1. Y5AgAl2 (I4/mcm, tetragonal): r2SCAN R at λ = 450 nm 41 %, R at λ = 550 nm 52 %, R at λ = 633 nm 65 %, R at λ = 650 nm 65 %
2. Zr2Sb (I4/mmm, tetragonal): r2SCAN R at λ = 450 nm 40 %, R at λ = 550 nm 47 %, R at λ = 633 nm 54 %, R at λ = 650 nm 55 %
3. HfCuP2 (P4/nmm, tetragonal): r2SCAN R at λ = 450 nm 48 %, R at λ = 550 nm 50 %, R at λ = 633 nm 54 %, R at λ = 650 nm 55 %
4. Hf6RuTe2 (P-62m, hexagonal): r2SCAN R at λ = 450 nm 51 %, R at λ = 550 nm 52 %, R at λ = 633 nm 54 %, R at λ = 650 nm 56 %